DFT results

- aminated (001) surface of monoclinic HfO₂ with 3.8 bridging NH₂ and 3.8 bridging OH groups per nm², surface O atom (bonded to 2 Hf; accepting an H bond from N; 0.9 Å below the adsorbate-free surface's top heavy atom) beside reacted Sn(NMe2)4 (turned into C8H25N4Sn (with H from the slab, on Hf and N)), coverage 0.95 per nm²: PBEsol ΔSCF on r2SCAN+rVV10 geometries (remark: its lab check passed, but had no case like this; the surface is metastable, as it has a lower form; other products may be lower) O 1s core ionization energy (relative to the vacuum level of the surface with no adsorbate, calibrated using one experimental peak) 534.06 eV, oxygen 1s core-electron binding energy shift (ΔCEBE) from the same level in the substrate -0.75 eV
- α-cristobalite SiO2(101) with 4.9 single silanols per nm², O atom (in C7H9O3Ru; bonded to O and C; one of 2 alike) of the adsorbed product of the step O-Ru(EtCp)* + O3 → O-Ru(EtCpO3)* (earlier: Ru(EtCp)(dmpd) binds at O-H and loses dmpd as Hdmpd; dmpd = 2,4-dimethylpentadienyl), coverage 0.61 per nm²: r2SCAN ΔSCF on r2SCAN+rVV10 geometries (remark: its lab check passed, but had no case like this; the product may have lower forms; less sure, as electrons probably drifted into a level that the hole pulls down) O 1s core ionization energy (relative to the vacuum level of the surface with no adsorbate, calibrated using one experimental peak) 539.06 eV, oxygen 1s core-electron binding energy shift (ΔCEBE) from the same level in the substrate 1.08 eV, final-state relaxation term in BE(O 1s) − BE(substrate O 1s) -0.61 eV